With RPBE on r2SCAN+rVV10 geometries, we obtain for one Zn atom on free-standing monolayer 1H-MoTe2 with one Mo vacancy (remark: not checked against measurements) a penetration barrier through the sheet from the most stable site of 1.33 eV.

Calculations on one Br atom on free-standing monolayer h-BN, four-atom hole around one N (that N and its three neighbours removed) with HSE06-D3(BJ) on r2SCAN+rVV10 geometries (remark: r2SCAN+rVV10 missed the one such barrier measured; bonds of the sheet break open; the top is no saddle, but the path's highest minimum; only between two bound sites, not for getting free; leaving the opening costs more; partly strain, at r2SCAN+rVV10's lattice constant) yield a barrier to pass through the sheet from its deepest site of 1.01 eV.

With HSE06+rVV10 on r2SCAN+rVV10 geometries, we obtain for 1T-PtS2 monolayer, free-standing, with adjacent upper-face and lower-face S vacancies at minimum separation and one Ti atom (remark: not checked against measurements; may not be converged; the empty opening is metastable; a lower state that displaces an atom of the sheet isn't counted) a penetration barrier through the sheet from the most stable site of 0.45 eV.

With r2SCAN+rVV10, we obtain for single Nb atom on S-deficient freestanding monolayer 1T-SnS2, one S atom removed from the top surface (remark: not checked against measurements; may not be converged) a penetration barrier through the sheet from the most stable site of 2.86 eV.

With rev-vdW-DF2 on r2SCAN+rVV10 geometries, we obtain for one Ru atom on free-standing graphene with a 21.8° tilt boundary of pentagons and heptagons (remark: not checked against measurements) a penetration barrier through the sheet from the most stable site of 4.25 eV.

Calculations on one B atom on free-standing pristine monolayer 1H-WSe2 with RPBE-D3(0) on r2SCAN+rVV10 geometries (remark: r2SCAN+rVV10 missed the one such barrier measured; bonds of the sheet break open; a lower site may be missing; the top is no saddle, but the path's highest minimum; only between two bound sites, not for getting free; partly strain, at r2SCAN+rVV10's lattice constant) yield a barrier to pass through the sheet from its deepest site of 0.99 eV.